## ScF3(100) surface at its five-coordinated site, ligand transfer F* + Zn(CH3)2 → CH3* + ZnF(CH3), which hands CH3 to a top Sc atom (originally bonded to 5 F), 1.62 nm² cell
ωB97M-V//r2SCAN+rVV10 results
remark: r2SCAN+rVV10 missed its lab check on barriers; no saddle was found; the product has a lower form
activation energy E_a, referenced to the adsorbed state: 3.39 eV
E_a,overall (largest rise from any state to a later one, incl. desorption): 3.39 eV

## gaseous CoCp(CO)(NMe3), name: carbonyl(cyclopentadienyl)(trimethylamine)cobalt
B2GP-PLYP-D3(BJ)//ωB97X-D3(BJ) results
remark: not checked against measurements; spin-contaminated
VDE (fragmented anion, loosely held together): 1.22 eV

## GaAl3P4 (P-43m), Pt on Ga's site, an ordered alloy
HSE06 results
nearest-neighbour Pt–P distance, charge state +1: 2.32 angstrom
magnitude of the Pt displacement from its lattice site for defect charge +1: 0.14 angstrom
nearest-neighbour Pt–P distance, charge state 0: 2.36 angstrom
magnitude of the Pt displacement from its lattice site for defect charge 0: 0.00 angstrom
nearest-neighbour Pt–P distance, charge state -1: 2.35 angstrom
magnitude of the Pt displacement from its lattice site for defect charge -1: 0.16 angstrom

## Si0.5Ge0.5(100)-(2×1), with one H on each dimer atom, then modified (added HCl: 3.3 per nm²), recoil ejection of SiHCl from the surface, kick along the outward normal to the group SiHCl as a whole, which has 2 Si-Ge bonds to the surface and whose Si lies 3.49 Å below the highest atom, 1.22 nm² cell at 0 K, one trajectory after a recoil of 5.953 eV
r2SCAN molecular dynamics results
height gain of the SiHCl after 244 fs: 3.50 angstrom

## Sn_4 on clean β-Si3N4(0001), lowest form found, unreacted with the surface
PBEsol results
remark: the same calculation in r2SCAN+rVV10 missed its lab check; the program warned about an electronic state; the surface is metastable, as it has a lower form
energy released per atom on forming the adsorbed cluster from free gas-phase atoms (positive if exothermic): 4.50 eV

## hydroxyl-covered monoclinic HfO2(001) with a bridging OH density of 7.6 × 10¹⁴ cm⁻², surface O atom (bonded to 2 Hf, and to O of the adsorbate; accepting an H bond from O; 0.2 Å below the adsorbate-free surface's top heavy atom) beside adsorbed atomic O, coverage 0.95 per nm²
HSE06 ΔSCF on r2SCAN+rVV10 geometries results
remark: its lab check passed, but had no case like this
O 1s binding energy (referenced to the vacuum level of the adsorbate-free surface, calibrated to one measured line): 537.32 eV
O 1s binding energy shift relative to the substrate peak: 2.00 eV

## amorphous SiO2 with 4.1 OH per nm², band of the Si-C stretch of CH2 bonded to C and Si (mixed with the skeletal bend at Si bonded to C, two Cl and O; symmetric Si-O stretch of O bonded to two Si; one mode per cell) at the reacting site after the step O-H* + Si(nPr)Cl3 → O-Si(nPr)Cl2* + HCl, 1.5 nm² cell
PBEsol results
remark: one small patch, and a learned potential made the glass; the product may have lower forms
average interatomic distance in the bonds that stretch: 1.844 angstrom

## reaction Mo(PhEt)2* → Mo(cyclo[C(CHCH3)CHCHCHCHCH])(PhEt)* + H* on Mo(321) precovered with 0.6 PhEt per nm², 1.67 nm² cell, PhEt: ethylbenzene
harmonic transition-state theory on r2SCAN+rVV10//rev-vdW-DF2 results
remark: the same calculation in rev-vdW-DF2 missed its lab check on clean surfaces' barriers; an adsorbate's ring lies on the surface, and has nearly left its metal; may be too fast, as any rise to the separated fragments isn't counted
log10 of the rate constant of the forward reaction in s⁻¹ at 200 °C: 8.1
log10 of the rate constant of the forward reaction in s⁻¹ at 300 °C: 8.9
log10 of the rate constant of the forward reaction in s⁻¹ at 400 °C: 9.4

## Ta2AlC (P6_3/mmc), Re(i)
optB86b-vdW on r2SCAN geometries results
remark: not checked against measurements
E_sol(Re) vs. bulk Re: 2.23 eV

## MoP (molybdenum monophosphide) (P-6m2), free-standing [0001] nanowire (d = 2.05 nm), 73 atoms per repeat, as Mo37P36, 300 K, current along the wire
r2SCAN results
remark: not checked against measurements; magnetic here, unlike the bulk, perhaps spuriously; functionals differ widely on its moments; its moments gain little, and may vanish with more k-points
ballistic Landauer conductance: 18.1 G₀
ballistic conductance per unit cross-sectional area: 0.424 ×10¹⁵ S/m²
ballistic conductance per unit area relative to bulk: 0.578
fraction of bulk conductivity at the same constant scattering time: 0.280
majority-spin fraction of the ballistic conductance: 51 %

## reaction HI* → H* + I* on Rh(111) precovered with 1.9 (EtCp) per nm², 1.57 nm² cell
r2SCAN+rVV10//rev-vdW-DF2 results
remark: not checked against measurements; the slab's lower magnetic state isn't used
energy of reaction with all species adsorbed separately: -2.34 eV

## F_i in a-In-Zn-O (In:Zn = 5:1)
HSE06 (relaxed in HSE06) results
remark: a learned potential made the glass; not checked against measurements; a lower hop is often missed; one hop doesn't show how mobile it is
σ(E_m,min) over sites, F single hop, q = -1: 0.47 eV

## Si (Fd-3m), interstitial Au at the 90° Shockley partial, Burgers vector 1/6⟨112⟩, line along ⟨110⟩, glide plane (111), core structure: glide set, with the single-period reconstruction, one defect per 15.4 Å of line
r2SCAN results
remark: this method missed its lab check; the clean core has a lower form, which was corrected for
binding energy to the dislocation in charge state +1 (positive = attractive): 1.51 eV
binding energy to the dislocation in charge state 0 (positive = attractive): 1.53 eV
binding energy to the dislocation in charge state -1 (positive = attractive): 2.10 eV

## an extra Co atom in amorphous HfAl2O5, charge +2, mean over cells
r2SCAN results
remark: a learned potential made the glass
Bader charge of Co in the initial state of the migration: 1.31 e
net spin moment at the start of migration: 3 μB
nearest-neighbour distance of Co in the initial state of migration: 1.92 angstrom
lattice strain energy of the amorphous network before the migration jump: 2.23 eV

## amorphous HfSiO4, reaction Si-O + HCl → Si-Cl + H-O of one molecule with one Si-O bond, at one 1.6 Å bond picked for a low product, with the attacked Si bonded to 4 O, and the leaving O to 2 Si at an angle of 130° to the bond
PBE0-D3(BJ) on r2SCAN+rVV10 geometries results
remark: a learned potential made the glass; the molecule splits at another bond first; the attacked bond doesn't fully break
calculated cell bandgap at the Γ point after the reaction: 6.86 eV

## MgZn3Se4 (P-43m), Cu on Mg's site, an ordered alloy, with the pure elements as reservoirs
rev-vdW-DF2 with HSE06 band edges results
remark: not checked against measurements
midgap formation energy: 2.51 eV
most stable charge state with the Fermi level at midgap: -1 e